When Rb2NiTe2 (space group Immm) (+1% uniaxial strain along [010]) is calculated with r²SCAN+rVV10, the energy relative to the unstrained cell is 0.335 meV/atom and the uniaxial stress, positive in tension is 0.323 GPa.